First-principles data

A substitutional carbon impurity at the oxygen site in ordered Hf0.5Zr0.5O2 in No. 7 (on the O sublattice with 1 Hf and 2 Zr neighbours, average bond length 2.11 Å, total magnetization 0 μB for q = 0 and 1 μB for q = -1, in a metastable structure at q = -1) was studied in DD-r2SCAN (remark: one charge is never the lowest (negative U); a lower electronic state was found; one vibration describes it poorly; such values missed their lab check), where its electron–phonon coupling strength (Huang–Rhys factor) in charge state 0, from the geometry of charge state -1 equals 24, its effective phonon energy at charge 0, 0/-1 configuration coordinate equals 54 meV and its effective phonon energy at charge -1, 0/-1 configuration coordinate equals 35 meV.
A substitutional fluorine impurity at the nitrogen site adjacent to interstitial hydrogen in wurtzite gallium(III) nitride (total spin moment of 0 μB in the +3 charge state and 1 μB in the +2 charge state) was studied in HISS (remark: one charge is never the lowest (negative U); the pair isn't bound at some charges; one vibration describes it poorly; from an extrapolated curve; such values missed their lab check), where its electron–phonon coupling strength (Huang–Rhys factor) in charge state +2, from the geometry of charge state +3 equals 29.
Within DD-r2SCAN, arsenic on a lattice site adjacent to carbon on a lattice site in germanium-I (total spin moment of 0 μB in the +1 charge state and 1 μB in the 0 charge state) (remark: a lower electronic state was found; the pair isn't bound at some charges; one vibration describes it poorly; from an extrapolated curve; such values missed their lab check) is found to have an electron–phonon coupling strength (Huang–Rhys factor) in charge state 0, from the geometry of charge state +1 of 31.
Within HISS, a substitutional rhenium impurity at the gallium site in β-gallium(III) oxide (Ga site type: 4 × O at mean 1.84 Å, spin polarization 0 μB at q = +4 and 1 μB at q = +3, metastable minimum used for q = +3) (remark: one vibration describes it poorly; such values missed their lab check) is found to have an electron–phonon coupling strength (Huang–Rhys factor) in charge state +4, from the geometry of charge state +3 of 55, an effective phonon energy at charge +4, +4/+3 configuration coordinate of 23 meV, an electron–phonon coupling strength (Huang–Rhys factor) in charge state +3, from the geometry of charge state +4 of 86, an effective phonon energy at charge +3, +4/+3 configuration coordinate of 17 meV and a free-to-bound emission linewidth at 0 K (electron capture in charge state +4) of 0.41 eV.
A germanium vacancy in α-quartz germania (total spin moment of 1 μB in the -3 charge state and 0 μB in the -4 charge state) was studied in DFT-r2SCAN (remark: one charge is never the lowest (negative U); an unsure charge correction; one vibration describes it poorly; from an extrapolated curve; such values missed their lab check), where its electron–phonon coupling strength (Huang–Rhys factor) in charge state -3, from the geometry of charge state -4 equals 83.
A substitutional nitrogen impurity at the oxygen site adjacent to an oxygen vacancy in α-aluminum oxide (total spin moment of 0 μB in the +3 charge state and 1 μB in the +2 charge state, with a metastable structure in the +3 charge state) was studied in DD-r2SCAN (remark: a lower electronic state was found; one vibration describes it poorly; such values missed their lab check), where its electron–phonon coupling strength (Huang–Rhys factor) in charge state +3, from the geometry of charge state +2 equals 34, its effective phonon energy at charge +3, +3/+2 configuration coordinate equals 66 meV, its electron–phonon coupling strength (Huang–Rhys factor) in charge state +2, from the geometry of charge state +3 equals 92 and its effective phonon energy at charge +2, +3/+2 configuration coordinate equals 51 meV.
A substitutional nitrogen impurity at the oxygen site adjacent to a substitutional tin impurity at the indium site in InGaZnO4 (IGZO) in No. 10 (cation-ordered cell, In site with 6 O neighbours (mean In–O 2.19 Å), O site with 1 Ga + 3 In neighbours (mean 2.15 Å), total moment 1 μB at q = +3 and 2 μB at q = +2, metastable configuration at q = +2) was studied in HISS (remark: it has rearranged away from the named sites; one charge is never the lowest (negative U); the pair isn't bound at some charges; one vibration describes it poorly; such values missed their lab check), where its electron–phonon coupling strength (Huang–Rhys factor) in charge state +3, from the geometry of charge state +2 equals 64, its effective phonon energy at charge +3, +3/+2 configuration coordinate equals 22 meV, its effective phonon energy at charge +2, +3/+2 configuration coordinate equals 19 meV and its photoluminescence linewidth at 0 K for recombination of a valence-band hole with the defect in charge state +2 equals 0.43 eV.
A substitutional germanium impurity at the silicon site adjacent to interstitial sodium in alpha-quartz silicon dioxide (total spin moment of 0 μB in the +1 charge state and 1 μB in the 0 charge state, with a metastable structure in the +1 charge state) was studied in DFT-r2SCAN (remark: one charge is never the lowest (negative U); one vibration describes it poorly; such values missed their lab check), where its electron–phonon coupling strength (Huang–Rhys factor) in charge state +1, from the geometry of charge state 0 equals 120, its effective phonon energy at charge +1, +1/0 configuration coordinate equals 21 meV, its effective phonon energy at charge 0, +1/0 configuration coordinate equals 27 meV and its photoluminescence linewidth at 0 K for recombination of a valence-band hole with the defect in charge state 0 equals 0.63 eV.
A substitutional aluminum impurity at the silicon site adjacent to interstitial hydrogen in beta-silicon nitride (total spin moment of 0 μB in the 0 charge state and 1 μB in the -1 charge state, with a metastable structure in the 0 charge state) was studied in DD-r2SCAN (remark: a lower electronic state was found; one charge is never the lowest (negative U); one vibration describes it poorly; from an extrapolated curve; such values missed their lab check), where its electron–phonon coupling strength (Huang–Rhys factor) in charge state -1, from the geometry of charge state 0 equals 37.